{"compound": "amorphous organosilicate dielectric (SiCOH) containing one -CH3 group per silicon atom (simulated as Si22C22O33H66)", "system": "reaction Si-CH3 + CH3OH → Si-OCH3 + CH4 of one molecule with one Si-CH3 bond, at one 1.85 Å bond picked for a low product, with the attacked Si bonded to 3 O and 1 C, and the leaving C to 3 H and 1 Si at angles of 111°, 111° and 112° to the bond", "method": "r2SCAN+rVV10", "remark": "the glass is a bond-switching model", "zero-point energy correction to the pre-reaction complex energy (relative to the free gas and the empty glass) [eV]": 0.07, "zero-point correction to ETS, with the free gas and the empty glass as reference [eV]": -0.07, "reaction zero-point correction ΔZPE (vs. free gas and empty glass, by-product outgassed) [eV]": -0.01}
{"compound": "NH2/NH-terminated β-Si3N4(0001) (6.0 NH2 nm⁻², 6.0 NH nm⁻²)", "system": "band of the Si-N stretch of NH bonded to Hf and Si (mixed with the rock of NH2 bonded to Si; one mode per cell) at the reacting site after the step N-H* + HfCp(NMe2)3 → N-Hf(C5H5)(NMe2)2* + HNMe2, 1.5 nm² cell", "method": "rev-vdW-DF2", "remark": "the product may have lower forms", "average interatomic distance in the bonds that stretch [Å]": 1.742}
{"compound": "hexagonal La2O3", "space_group": "P-3m1", "system": "Si on La's site next to Zr on La's site, charge +1, spin 1/2, about Cs symmetry, nucleus: La with 7 O at 2.37 to 2.65 Å, 3.6 Å from the atom with the most spin, mean of 2 alike", "method": "r2SCAN on HSE06 geometries", "remark": "this charge is never the stable one", "net unpaired spin inside the atomic Voronoi polyhedron [electrons]": 0.042}
{"compound": "amorphous InGaZnO4 of low density (5.53 g/cm³)", "system": "Zn atom (bonded to 4 O; 3.74 Å from the defect) at an O vacancy with one H 2.6 Å away (charge -1; as H on metal; the missing O was bonded to 2 In and 1 Zn; the metals nearest to the vacant site are In at 1.5 Å, In at 1.9 Å, Zn at 3.3 Å, Zn at 3.4 Å and Zn at 3.5 Å)", "method": "r²SCAN", "remark": "such values missed their lab check; a learned potential made the glass; the structure isn't a minimum in HSE06; metals trap two of the electrons, and in HSE06 such forms are almost never as stable as charge +1; the sign means little, as η is near 1", "zinc-67 quadrupolar coupling C_Q [MHz]": -17.7, "asymmetry parameter of the nuclear quadrupole interaction": 0.99}
{"compound": "Cu", "space_group": "Fm-3m", "system": "ordered alloy with Pb on 1 of 16 Cu sites, neutral Cu15Pb cell of symmetry Im-3m, in tension along [110], other stresses relaxed", "method": "GGA-PBEsol", "remark": "not checked against measurements; earlier instabilities weren't tested", "theoretical tensile strength, taken at the first true-stress peak [GPa]": 3.84, "engineering strain corresponding to the ideal tensile strength [%]": 6.8, "change in ideal tensile strength relative to the pure host [%]": -32.3}
{"compound": "amorphous indium gallium zinc oxide with an atomic ratio of In:Ga:Zn = 1:3:6", "system": "Zn atom (with a share of the trapped electrons; neighbours O at 1.97, 2.08 and 2.12 Å; nearest metal In at 2.59 Å; 4.32 Å from the defect) at interstitial H (charge -1; as a hydroxyl; nearest metals Zn at 2.4 Å, Zn at 2.4 Å, Ga at 2.6 Å, In at 2.7 Å and Ga at 3.0 Å)", "method": "LAK ΔSCF on r2SCAN geometries", "remark": "not checked against measurements; a learned potential made the glass; metals trap two of the electrons, and in HSE06 such forms are almost never as stable as charge +1; includes a lasting rearrangement of the glass; without the cell's charged background, about 0.2 eV higher per unit of positive charge", "ΔBE(Zn 2p) relative to the Zn mean in the defect-free film [eV]": -0.15}
{"compound": "BN", "space_group": "F-43m", "system": "Si on B's site next to a vacancy of N, charge 0, spin 1, about C3v symmetry", "method": "r2SCAN on HSE06 geometries", "remark": "such values missed their lab check; not corrected for spin contamination", "electron spin dipole-dipole part of the fine-structure parameter D [MHz]": 2335, "magnitude of the transverse zero-field splitting from dipolar spin-spin coupling alone [MHz]": 0.00}
{"compound": "Ge(100) 2×1 with each dimer OH-capped on one atom and H-capped on the other, the OH-capped atoms all on the same side of the row, and 3.1 F per nm² substituted for OH", "system": "reaction OH(surface) + HF(g) → F(surface) + H2O(g), 1.28 nm² cell", "method": "HSE06//r2SCAN+rVV10", "remark": "r2SCAN+rVV10 missed its lab check on metals", "integral reaction energy at this coverage, averaged from zero coverage [eV]": -0.30, "average ΔE of reaction over the coverage range from 2.3 per nm² to the present coverage [eV]": -0.32}
{"compound": "ZrSiO4", "space_group": "I41/amd", "system": "Ge hopping between interstitial positions, path: the lowest for long-range travel along one line, charge +4", "method": "HSE06", "remark": "depends on the cell's size; not checked against measurements", "diffusion energy barrier [eV]": 1.16}
{"compound": "cleavage of the Si–Si bond in the Si cluster model Si(SiH3)(OH)2-SiH3 by aqueous F⁻", "system": "4 further explicit waters, etchant at 1 mol/L, associative path", "method": "PBE0-D3(BJ)/SMD//B3LYP-D4", "remark": "this method missed its lab check; in ωB97M-V/SMD it lies below a neighboring minimum, so is no barrier from that side", "Gibbs free energy of TS3 (H transfer) relative to the separated reactants at 25 °C [kJ mol⁻¹]": 18.6}
{"compound": "interface model of monoclinic HfO2(001) on a-SiO2", "system": "O atom (bonded to 1 Al at 1.90 Å and 2 Hf at 2.15 to 2.19 Å; bonded to the added Al; 1.8 Å into the monoclinic HfO2 from the interface) at an O vacancy with 2 Al in place of 2 Hf beside it (charge -2; 1.3 Å into the monoclinic HfO2 from the interface) in a stack", "method": "PBEsol ΔSCF on HSE06 geometries", "remark": "atoms' shifts narrowly missed their lab check; one small model of the interface; includes a wider rearrangement of the stack", "EB(O 1s) − mean EB(O 1s, interior of defect-free monoclinic HfO2) [eV]": -0.85, "O 1s binding energy shift due to initial-state effects, taking as reference the mean line inside the defect-free monoclinic HfO2 layer [eV]": -0.80, "final-state contribution to the O 1s core-level shift relative to the average line inside defect-free monoclinic HfO2 [eV]": -0.05}
{"compound": "neutral Si–O bond hydrolysis in SiF3–OSi(OH)3 (SiO2 cluster model) in water", "system": "4 further explicit waters, in pure water, associative path", "method": "r2SCAN-D4/SMD//B3LYP-D4", "remark": "this method missed its lab check", "ΔG_TS4 relative to the sum of the isolated reactants (Si-O scission, T = 25 °C) [kJ mol⁻¹]": 30.2, "ΔG of the product complex vs. separated reactants (25 °C) [kJ mol⁻¹]": 5.2}